Si self-diffusion along the Σ11 (113)[1-10] symmetric tilt grain boundary in diamond-cubic Si, charge 0 by HSE06 (remark: not checked against measurements) -> self-interstitial formation energy in Si 2.58 eV